First-principles data

We ran HSE12 on a (0001) surface slab of Cr-Co compound CrCo₃ (about 8 Å thick, with Ir for the outermost Co) (remark: doubtful: the run may have ended in a false, metastable or unconverged electronic or spin state) and found that its net magnetic moment is 1.4 μB/atom.
When the Hf-Zr-Cu compound Hf₄ZrCu (No. 123) is calculated with TM (remark: doubtful: it includes the strain energy of another functional's geometry), the formation energy is 0.0 eV/atom.
When As substituting for S in Y2S2Se (Immm) (1 in 14) is calculated with PBEsol, the substitution energy is 3.3 eV.
We ran MS0 on a (100)-oriented surface of Pd-Au compound Pd₄Au₅ (No. 139) (8.5 Å film) and found that its work function is 4.9 eV.
We ran r²SCAN on a (001)-oriented surface of lacunar spinel Ti₄GaS₈ (14.8 Å film) and found that its work function is 4.8 eV.
We ran r2SCAN+SOC on Ir (No. 139) and found that its density of states within about 0.4 eV of the Fermi level is 0.916 states/eV per atom.
When a freestanding sheet of In₄SeS₃ is calculated with vdW-DF-C09, the mean electron effective mass is 0.23 m_e.
We ran rVV10 on a neutral niobium vacancy (5-fold site) in LuAlNb₂O₈ (lutetium aluminum niobium oxide) (No. 1) (36-atom cell) and found that its net spin moment of the cell is 4.999 μB and its largest spin moment on one atom is 1.121 μB.
When a freestanding sheet of InGa₅Se₂S₄ (No. 8) (1 layer) is calculated with HSE06+D3, the cleavage energy is 0.2 J/m2.
We ran r²SCAN on a (100)-oriented surface of CaMnAsH (No. 129) (3.8 Å film) and found that its surface energy is 0.9 J/m2.
We ran r2SCAN+rVV10 on a neutral V-on-Te antisite (site 1 of 4) in Mo3VTe8 (P-6m2) (36-atom cell, from the pure elements) and found that its formation energy is 2.8 eV.
We ran SOGGA11 on neutral antisite palladium on the antimony sublattice (site 2 of 3) in Sr₂CaPd₃Sb₄ (strontium calcium palladium antimonide) (No. 115) (30-atom cell) and found that its density of states within about 0.4 eV of the Fermi level is 0.447 states/eV per atom.
When a (100)-oriented surface of BaPdGe₃ (barium palladium germanide) (No. 107) (4.5 Å film) is calculated with PBEsol, the work function is 3.7 eV.
When the Co-Ni compound Co₃Ni₅ (No. 65) is calculated with PBEsol, the lattice constant a is 6.893 Å, the lattice constant b is 7.008 Å and the lattice constant c is 3.444 Å.
We ran HISS on the Fe-Pd-Pt compound Fe₄Pd₂Pt₃ (No. 42) and found that its calculated band gap is 0.0 eV.
When a (001)-oriented surface of Y-Rh-Ga compound Y₆Rh₅Ga (No. 71) (7.2 Å film) is calculated with PBEsol, the density of states within about 0.2 eV of the Fermi level is 0.728 states/eV per atom.
We ran LDA on a (001)-oriented surface of KGaH₂ (potassium gallium hydride) (No. 63) (9.0 Å film) and found that its calculated band gap is 0.7 eV.
When neutral antisite lead on the selenium sublattice (site 3 of 4) in MgPb₇Se₈ (magnesium lead selenide) (No. 2) (32-atom cell) is calculated with HSE06, the calculated widest gap near the Fermi level is 0.298 eV, the calculated gap between filled and empty levels is 0.298 eV, the net spin moment of the cell is 2 μB and the largest spin moment on one atom is 0.453 μB.
When silicon-site boron in beta-K2SO4-type Ba₂SiO₄ (1 in 4) is calculated with HSE06+SOC, the calculated widest gap near the Fermi level is 4.137 eV, the calculated gap between filled and empty levels is 1.660 eV, the net spin moment of the cell is 1 μB, the largest spin moment on one atom is 0.580 μB and the largest orbital moment on one atom, in size is 0.004 μB.
We ran r²SCAN on iron-site cobalt (8-fold site) in Fe-Ni compound Fe₃Ni (No. 10) (8.33% Co) and found that its density of states within about 0.4 eV of the Fermi level is 0.659 states/eV per atom, its spin polarisation near the Fermi level is -58.65 %, its net spin moment of the cell is 35.51 μB and its largest spin moment on one atom is 2.907 μB.
When MnPt₅P (manganese platinum phosphide) (No. 123) is calculated with PBEsol+DMFT, the calculated band gap is 0.0 eV.
We ran r²SCAN on MgZn₅O₆ (magnesium zinc oxide) (No. 115) and found that its calculated widest gap near the Fermi level is 1.465 eV and its calculated gap between filled and empty levels is 1.465 eV.
When the Sr-Ni-Al compound SrNiAl₂ (No. 63) is calculated with r2SCAN+rVV10, the volume is 21 Å³/atom.
When nitrogen-site phosphorus in CuNO₃ (No. 167) (1 in 8) is calculated with PBEsol, the substitution energy is -4.6 eV.